DFT results

[HSE06 on r2SCAN geometries] ruthenium interstitial in amorphous SiBCN with 8% hydrogen, q = +1 e, averaged over the simulation cells (remark: not checked against measurements; the glass is a bond-switching model; the guest binds to a flaw of the glass in some cells; charge or spin leaves the guest in some cells; an electronic state is unsure): Em (10 Å, from lowest-energy site) = 3.32 eV
[PBEsol on r2SCAN geometries] interstitial Bi in organosilicate glass (SiCOH) with a methyl-to-Si ratio of 1, q = 0 e, averaged over the simulation cells (remark: not checked against measurements; the glass is a bond-switching model): Em (10 Å, from lowest-energy site) = 1.34 eV
[r2SCAN+rVV10 on r2SCAN geometries] Ni atom dissolved interstitially in amorphous SiO₂, q = +1 e, averaged over the simulation cells (remark: the same calculation in r2SCAN missed its lab check; a learned potential made the glass): Em (10 Å, from lowest-energy site) = 0.84 eV
[r2SCAN+rVV10 on r2SCAN geometries] extra Ca atom in amorphous sp²-bonded BN, q = 0 e, averaged over the simulation cells (remark: not checked against measurements; the glass is a bond-switching model; the guest binds to a flaw of the glass in some cells; a lower path may be missing): Em (10 Å, from lowest-energy site) = 3.05 eV
[HSE06 on r2SCAN geometries] single Tl atom inserted into an amorphous SiN:H network with 20 at.% H, q = +1 e, averaged over the simulation cells (remark: not checked against measurements; the glass is a bond-switching model; the guest binds to a flaw of the glass in some cells): Em (10 Å, from lowest-energy site) = 2.63 eV
[DFT (r2SCAN)] La atom dissolved interstitially in amorphous Si₃N₄, q = +1 e, averaged over the simulation cells (remark: not checked against measurements; a learned potential made the glass; the guest binds to a flaw of the glass in some cells; a lower path may be missing; an electronic state is unsure): Em (10 Å, from lowest-energy site) = 6.99 eV
[r2SCAN+rVV10 on r2SCAN geometries] one additional Cu atom in an amorphous borosilicate network with four B atoms per 15 Si atoms, q = 0 e, averaged over the simulation cells (remark: not checked against measurements; the glass is a bond-switching model): Em (10 Å, from lowest-energy site) = 0.44 eV
[r2SCAN+rVV10 on r2SCAN geometries] Mn atom dissolved interstitially in amorphous SiO₂, q = 0 e, averaged over the simulation cells (remark: not checked against measurements; a learned potential made the glass): Em (10 Å, from lowest-energy site) = 1.91 eV